Relaxed structures from a DFT study of Fe on In's site at the P core of the 30° Shockley partial in InP (F-43m)

They can include metastable forms and reference structures, such as a clean host or a free molecule. Learned potentials proposed many of the starting structures, and made any amorphous part.

The defect in the dipole's cell (FeIn287P288, net moment 5 μB), relaxed in r2SCAN:
576
Lattice="22.3452 -20.4671 0.9988 21.172 20.4671 -0.9253 0 0 16.707" pbc="T T T"
P 13.007 9.782 -0.404
In 27.549 7.219 -0.255
P 27.514 9.777 -0.255
In 15.434 10.627 -0.273
In 29.908 10.646 -0.338
P 17.891 6.384 -0.227
P 25.142 6.373 -0.195
In 20.311 7.225 -0.191
P 20.284 9.78 -0.205
In 22.698 10.628 -0.2
P 15.468 13.189 -0.247
P 22.702 13.185 -0.159
In 17.892 14.041 -0.169
In 25.108 14.036 -0.195
In 25.216 3.817 -0.135
P 17.968 16.599 -0.074
P 25.138 16.592 -0.11
In 20.392 17.469 -0.052
In 15.817 0.437 0.048
In 22.934 0.413 0.021
In 27.997 -2.981 0.234
In 13.536 -2.989 0.321
P 13.439 -0.411 0.279
P 30.531 -7.232 0.392
P 32.977 -3.742 0.369
In 11.176 -6.557 0.493
In 32.95 -6.322 0.484
P 11.227 -4.038 0.505
P 8.739 -7.278 0.623
In 6.355 -3.009 0.74
In 35.418 -2.927 0.851
P 6.435 -0.447 0.886
In 4.092 0.466 1.008
P 42.969 -0.439 1.104
In 40.573 0.426 1.17
P 4.416 3.003 1.249
P 35.622 -0.394 1.282
In 6.867 3.83 1.306
P 6.926 6.386 1.423
In 35.927 3.887 1.52
P 10.115 -0.57 1.625
P 35.969 6.439 1.56
In 9.367 7.197 1.619
P 11.888 2.74 1.711
P 33.522 3.127 1.691
In 31.145 7.287 1.704
P 31.13 9.835 1.733
In 11.796 10.67 1.665
In 14.264 3.77 1.844
P 14.228 6.341 1.762
P 28.762 6.386 1.828
P 16.647 9.769 1.824
In 26.316 10.632 1.841
In 28.825 3.824 1.888
P 21.524 6.376 1.904
In 16.653 7.206 1.851
In 23.937 7.224 1.894
P 23.907 9.782 1.884
In 19.068 10.624 1.882
P 19.091 13.184 1.921
P 26.316 13.192 1.878
In 21.505 14.041 1.938
P 31.264 -0.454 1.978
P 19.18 2.975 1.953
P 26.425 2.968 1.957
In 21.594 3.821 1.968
P 21.569 16.6 2.032
In 23.981 17.467 2.004
P 24.17 -0.442 2.108
Fe 12.215 0.405 2.104
In 19.337 0.426 2.131
In 26.572 0.413 2.07
P 16.937 -0.429 2.18
P 19.533 -17.481 2.3
In 21.94 -16.619 2.253
P 22.007 -14.06 2.338
In 24.423 -13.21 2.343
In 21.994 -6.392 2.339
P 21.927 -3.837 2.262
In 17.1 -2.98 2.298
In 24.341 -2.993 2.269
In 33.509 0.66 2.333
In 17.199 -13.19 2.4
P 24.446 -10.651 2.373
P 17.2 -10.634 2.428
In 19.609 -9.792 2.377
In 26.867 -9.808 2.418
P 19.582 -7.236 2.359
P 26.857 -7.248 2.385
P 14.705 -3.838 2.414
P 29.233 -3.841 2.356
In 31.653 -2.952 2.394
In 14.749 -6.395 2.451
In 29.28 -6.398 2.46
In 9.984 -3.057 2.486
P 31.73 -10.693 2.563
In 12.374 -9.816 2.569
P 12.356 -7.265 2.614
P 34.165 -7.221 2.6
In 7.544 -6.42 2.72
In 36.599 -6.4 2.829
P 7.581 -3.862 2.779
In 7.882 0.423 2.809
P 36.661 -3.84 2.921
In 39.108 -3.008 3.02
P 2.985 -0.44 3.104
P 39.374 -0.458 3.24
In 0.595 0.436 3.164
In 36.982 0.375 3.352
P 8.147 2.926 3.376
P 37.1 2.96 3.573
In 10.621 3.676 3.724
P 10.596 6.273 3.716
In 34.773 7.27 3.666
In 32.379 3.986 3.807
P 32.344 6.515 3.796
In 13.002 7.203 3.829
P 13.007 9.777 3.77
In 29.926 10.661 3.832
In 27.556 7.237 3.917
P 27.525 9.794 3.92
In 15.431 10.632 3.901
P 15.456 13.196 3.929
P 15.517 2.963 3.967
P 30.035 2.967 3.964
In 17.944 3.81 4.025
In 25.216 3.821 4.037
P 17.883 6.368 3.95
P 25.151 6.379 3.979
In 20.303 7.219 3.986
P 20.285 9.777 3.97
In 22.7 10.631 3.975
P 22.717 13.192 4.014
In 17.881 14.04 4.011
In 25.127 14.052 3.98
In 30.121 0.386 4.106
P 22.812 2.97 4.063
P 17.946 16.598 4.114
P 25.197 16.614 4.063
In 20.367 17.465 4.128
P 27.73 -0.453 4.197
P 13.106 -0.392 4.197
P 20.574 -0.438 4.204
In 15.589 0.414 4.197
In 22.969 0.418 4.187
P 23.136 -17.473 4.339
In 25.557 -16.612 4.344
In 20.717 -2.989 4.345
In 18.319 -16.627 4.398
P 25.631 -14.055 4.436
In 20.796 -13.208 4.432
P 23.207 -7.243 4.436
P 18.315 -3.839 4.38
P 25.562 -3.847 4.378
In 27.983 -2.996 4.419
P 18.388 -14.062 4.475
In 28.057 -13.211 4.501
P 20.812 -10.648 4.464
P 28.093 -10.648 4.518
In 16 -9.795 4.529
In 23.227 -9.8 4.458
P 15.973 -7.242 4.52
In 18.377 -6.392 4.45
In 25.627 -6.402 4.462
P 32.991 -3.731 4.543
In 13.463 -2.935 4.46
P 13.601 -10.653 4.624
In 30.522 -9.801 4.63
P 30.535 -7.227 4.568
In 11.116 -6.35 4.673
In 32.954 -6.314 4.659
P 11.058 -3.756 4.693
P 8.735 -7.251 4.799
In 6.439 -2.992 4.909
In 35.458 -2.97 5.021
P 6.754 -0.435 4.994
In 4.305 0.429 5.137
In 33.595 0.653 5.133
P 42.889 -0.442 5.293
In 40.497 0.43 5.374
P 4.454 2.983 5.413
P 35.842 -0.471 5.485
In 6.895 3.813 5.464
P 6.938 6.375 5.582
In 35.953 3.895 5.679
P 35.977 6.445 5.743
In 9.375 7.185 5.776
In 11.797 10.669 5.837
P 11.845 2.885 5.928
P 33.565 3.104 5.864
P 14.231 6.359 5.944
In 31.138 7.298 5.902
P 31.127 9.843 5.913
In 14.274 3.795 6.032
In 28.813 3.83 6.03
P 28.756 6.39 6
In 16.658 7.216 6.026
P 16.65 9.777 5.997
In 26.309 10.619 6.017
P 19.184 2.974 6.125
P 26.416 2.969 6.13
In 21.597 3.818 6.143
P 21.524 6.373 6.078
In 23.936 7.218 6.066
P 23.901 9.775 6.06
In 19.072 10.626 6.056
P 19.096 13.185 6.092
P 26.299 13.174 6.061
In 21.511 14.044 6.108
P 16.93 -0.433 6.249
P 31.469 -0.383 6.181
P 21.578 16.603 6.195
In 23.987 17.479 6.16
P 24.143 -0.446 6.3
In 19.334 0.423 6.253
In 26.535 0.414 6.271
In 21.925 -16.615 6.432
P 21.922 -3.838 6.449
In 17.091 -2.982 6.449
P 19.515 -17.478 6.478
P 22.001 -14.056 6.515
In 24.416 -13.199 6.521
P 24.446 -10.641 6.549
P 19.579 -7.235 6.544
In 21.992 -6.393 6.522
P 14.695 -3.837 6.518
P 29.259 -3.817 6.53
In 24.336 -2.996 6.452
In 12.115 0.386 6.497
In 17.206 -13.186 6.577
P 17.201 -10.631 6.614
In 19.61 -9.791 6.559
In 26.87 -9.798 6.597
P 26.866 -7.237 6.562
In 14.751 -6.396 6.599
In 29.292 -6.381 6.636
In 31.682 -2.907 6.569
P 31.735 -10.702 6.731
In 12.374 -9.822 6.704
P 12.358 -7.272 6.7
P 34.162 -7.223 6.776
In 7.526 -6.45 6.908
In 9.923 -3.097 6.921
In 36.596 -6.404 7.018
P 7.526 -3.904 7
P 36.648 -3.846 7.128
In 39.087 -2.993 7.209
P 3.014 -0.426 7.191
In 7.687 0.443 7.233
In 0.616 0.437 7.28
P 39.315 -0.441 7.463
In 36.922 0.454 7.607
P 8.094 2.962 7.585
P 9.941 -0.624 7.732
P 37.101 3.01 7.764
In 34.76 7.283 7.843
In 10.564 3.738 7.944
P 10.579 6.318 7.906
P 13.008 9.789 7.947
In 32.365 3.903 7.955
P 32.352 6.458 7.962
In 12.999 7.217 8.009
In 29.907 10.642 8.014
P 15.554 2.976 8.141
P 29.998 3 8.129
P 17.895 6.388 8.126
In 27.548 7.216 8.098
P 20.285 9.782 8.148
P 27.512 9.773 8.098
In 15.436 10.631 8.079
P 15.469 13.193 8.106
In 30.175 0.451 8.211
P 22.807 2.966 8.243
In 17.966 3.837 8.197
In 25.215 3.815 8.218
P 25.141 6.371 8.158
In 20.314 7.227 8.162
In 22.698 10.628 8.152
P 22.7 13.185 8.193
In 17.893 14.043 8.183
In 25.105 14.035 8.158
P 25.131 16.591 8.243
P 27.781 -0.436 8.344
P 17.968 16.601 8.278
In 20.391 17.471 8.3
P 20.517 -0.431 8.381
In 15.851 0.44 8.373
In 22.926 0.412 8.371
P 23.143 -17.474 8.503
In 25.566 -16.614 8.5
In 20.695 -2.983 8.521
P 13.512 -0.477 8.464
In 18.331 -16.615 8.585
P 25.636 -14.057 8.6
In 20.8 -13.203 8.613
P 20.818 -10.644 8.643
In 23.232 -9.797 8.638
P 23.214 -7.239 8.614
In 18.358 -6.385 8.627
In 25.633 -6.395 8.638
P 18.286 -3.828 8.554
P 25.575 -3.838 8.553
In 13.546 -3.03 8.642
In 27.996 -2.981 8.588
P 18.392 -14.054 8.657
In 28.065 -13.223 8.666
P 28.095 -10.658 8.69
In 15.981 -9.785 8.705
P 15.947 -7.226 8.697
P 30.532 -7.234 8.743
P 32.977 -3.742 8.722
P 13.573 -10.626 8.802
In 30.523 -9.81 8.8
In 11.175 -6.566 8.84
In 32.951 -6.323 8.836
P 11.226 -4.051 8.849
P 8.736 -7.283 8.976
In 6.347 -3.006 9.095
In 35.418 -2.927 9.204
P 6.398 -0.443 9.23
In 4.065 0.47 9.351
P 42.969 -0.438 9.457
In 40.573 0.426 9.524
P 35.623 -0.394 9.636
P 4.411 3.004 9.602
In 6.863 3.834 9.661
P 6.925 6.39 9.776
In 35.927 3.888 9.874
P 35.968 6.441 9.915
P 9.98 -0.637 9.977
P 33.522 3.128 10.044
In 9.363 7.205 9.969
In 11.798 10.674 10.018
P 11.895 2.924 10.075
P 14.246 6.385 10.116
In 31.145 7.285 10.058
P 31.129 9.832 10.086
In 14.305 3.829 10.196
In 28.824 3.823 10.242
P 28.761 6.384 10.181
In 16.671 7.23 10.204
In 23.936 7.222 10.247
P 16.655 9.788 10.178
P 23.904 9.778 10.238
In 19.076 10.634 10.235
In 26.312 10.625 10.194
P 26.306 13.182 10.231
P 31.264 -0.454 10.332
P 19.181 2.976 10.306
P 26.424 2.967 10.31
In 21.595 3.821 10.321
P 21.524 6.376 10.257
P 19.094 13.192 10.275
In 21.508 14.045 10.291
In 26.567 0.412 10.423
P 21.569 16.603 10.386
In 23.98 17.469 10.357
P 16.938 -0.425 10.528
P 24.162 -0.442 10.46
In 12.246 0.413 10.484
In 19.34 0.427 10.482
In 21.94 -16.618 10.606
P 21.921 -3.834 10.615
In 17.097 -2.977 10.65
In 24.337 -2.992 10.623
P 19.533 -17.481 10.654
P 22.008 -14.06 10.691
In 24.424 -13.21 10.696
P 24.447 -10.651 10.726
In 19.607 -9.79 10.731
P 19.578 -7.233 10.712
P 26.858 -7.249 10.738
In 21.991 -6.39 10.693
P 29.233 -3.842 10.709
In 31.653 -2.952 10.747
In 33.51 0.66 10.687
In 17.198 -13.185 10.755
P 17.196 -10.628 10.784
In 26.869 -9.808 10.77
In 14.748 -6.397 10.803
In 29.282 -6.4 10.813
P 14.702 -3.839 10.762
In 9.964 -3.099 10.831
P 31.731 -10.687 10.915
In 12.373 -9.817 10.923
P 12.354 -7.267 10.965
P 34.166 -7.218 10.954
In 7.533 -6.436 11.072
P 7.562 -3.884 11.131
In 36.6 -6.398 11.182
In 7.833 0.43 11.157
P 36.662 -3.838 11.274
In 39.109 -3.007 11.374
P 2.982 -0.438 11.461
In 0.592 0.436 11.52
P 39.377 -0.457 11.595
In 36.984 0.375 11.706
P 8.139 2.93 11.733
P 37.1 2.961 11.927
In 34.773 7.272 12.021
In 10.595 3.726 12.104
P 10.588 6.309 12.082
P 13.008 9.788 12.126
In 32.379 3.986 12.16
P 32.344 6.516 12.15
In 13.004 7.215 12.187
In 29.925 10.657 12.186
P 15.527 2.974 12.321
P 30.034 2.967 12.318
P 17.889 6.376 12.305
P 25.15 6.377 12.333
In 20.308 7.223 12.34
In 27.555 7.235 12.271
P 20.288 9.781 12.324
P 27.524 9.792 12.273
In 15.433 10.639 12.257
In 22.702 10.633 12.33
P 15.458 13.201 12.284
In 25.126 14.051 12.334
P 22.811 2.969 12.417
In 17.953 3.819 12.379
In 25.215 3.82 12.391
P 22.717 13.193 12.369
In 17.883 14.043 12.366
P 25.195 16.614 12.417
P 27.728 -0.454 12.548
In 22.963 0.417 12.543
In 30.12 0.386 12.459
P 17.948 16.601 12.469
In 20.369 17.466 12.484
P 20.565 -0.435 12.564
In 15.659 0.429 12.583
P 23.135 -17.473 12.693
In 25.555 -16.611 12.698
P 18.31 -3.835 12.734
P 25.561 -3.847 12.73
In 20.714 -2.987 12.7
P 13.222 -0.426 12.727
In 18.319 -16.626 12.751
P 18.389 -14.061 12.828
P 25.632 -14.054 12.79
In 20.797 -13.208 12.785
P 20.812 -10.647 12.817
In 23.227 -9.8 12.811
P 23.206 -7.242 12.788
In 18.373 -6.39 12.805
In 25.627 -6.403 12.815
In 13.473 -2.976 12.831
In 27.983 -2.996 12.771
In 28.057 -13.209 12.856
P 28.094 -10.647 12.871
In 15.996 -9.786 12.886
P 15.965 -7.231 12.882
P 30.536 -7.226 12.922
P 32.992 -3.73 12.897
P 13.599 -10.65 12.98
In 30.523 -9.8 12.985
In 11.112 -6.354 13.026
In 32.955 -6.314 13.014
P 11.057 -3.762 13.043
P 8.733 -7.256 13.151
In 6.438 -2.998 13.261
In 35.459 -2.97 13.375
P 6.751 -0.439 13.355
In 4.305 0.428 13.495
In 33.595 0.653 13.486
P 42.893 -0.441 13.652
In 40.501 0.429 13.73
P 35.842 -0.471 13.839
P 4.452 2.983 13.768
In 6.89 3.817 13.82
P 6.936 6.378 13.94
In 35.953 3.896 14.032
P 35.977 6.446 14.096
In 9.37 7.196 14.145
P 33.566 3.105 14.217
In 11.797 10.671 14.195
P 11.845 2.891 14.285
P 14.231 6.362 14.298
In 31.139 7.299 14.257
P 31.127 9.844 14.268
In 14.275 3.799 14.384
In 28.813 3.83 14.384
P 21.524 6.374 14.433
P 28.756 6.391 14.355
In 16.658 7.218 14.379
In 23.937 7.219 14.421
P 16.651 9.778 14.351
P 23.902 9.776 14.414
In 19.072 10.627 14.41
In 26.31 10.62 14.371
P 19.098 13.186 14.447
P 26.301 13.175 14.414
P 31.469 -0.382 14.534
P 19.185 2.975 14.481
P 26.416 2.969 14.484
In 21.598 3.819 14.498
In 21.512 14.045 14.463
In 23.991 17.478 14.515
P 16.938 -0.434 14.645
In 19.342 0.425 14.629
In 26.535 0.414 14.624
P 21.58 16.604 14.55
P 24.143 -0.446 14.653
P 19.515 -17.478 14.831
In 21.925 -16.615 14.786
P 21.922 -3.838 14.801
In 17.094 -2.985 14.811
In 24.336 -2.996 14.804
P 22.002 -14.057 14.868
In 17.206 -13.185 14.93
In 24.416 -13.199 14.875
P 24.447 -10.642 14.902
In 19.61 -9.791 14.911
P 19.579 -7.235 14.896
P 26.866 -7.237 14.915
In 21.992 -6.393 14.874
P 14.693 -3.825 14.909
P 29.259 -3.817 14.883
In 31.682 -2.907 14.923
In 12.113 0.413 14.936
P 17.201 -10.63 14.967
In 26.87 -9.798 14.951
In 14.748 -6.388 14.972
In 29.292 -6.38 14.99
P 31.732 -10.694 15.092
In 12.373 -9.818 15.06
P 12.355 -7.266 15.058
P 34.163 -7.221 15.131
In 7.529 -6.45 15.26
In 9.932 -3.097 15.276
In 36.597 -6.403 15.373
P 7.533 -3.902 15.351
P 36.649 -3.845 15.483
In 39.088 -2.993 15.563
P 3.028 -0.427 15.555
In 0.626 0.435 15.639
In 7.7 0.449 15.587
P 39.315 -0.441 15.818
P 8.102 2.967 15.935
In 36.922 0.454 15.96
P 9.956 -0.618 16.09
P 37.101 3.01 16.117
In 34.76 7.283 16.196
In 10.58 3.721 16.324
In 32.365 3.903 16.308
P 10.58 6.304 16.267
P 32.352 6.458 16.316
In 12.996 7.208 16.368
P 15.548 2.971 16.494
P 29.998 3 16.483
In 30.176 0.452 16.564
P 22.809 2.966 16.598
In 17.961 3.832 16.553
P 20.528 -0.433 16.745
P 27.782 -0.436 16.696
P 23.144 -17.474 16.858
In 18.331 -16.617 16.938
In 25.566 -16.616 16.856
P 18.292 -3.832 16.912
P 25.576 -3.838 16.905
In 20.699 -2.985 16.876
P 18.393 -14.055 17.009
P 25.635 -14.058 16.955
In 20.8 -13.204 16.965
In 28.064 -13.223 17.024
P 28.093 -10.658 17.046
P 20.818 -10.645 16.995
In 23.232 -9.797 16.99
P 23.215 -7.24 16.966
In 18.362 -6.388 16.983
In 25.634 -6.395 16.991
In 15.983 -9.788 17.06
P 15.952 -7.229 17.057
P 13.573 -10.625 17.156
In 30.521 -9.806 17.16
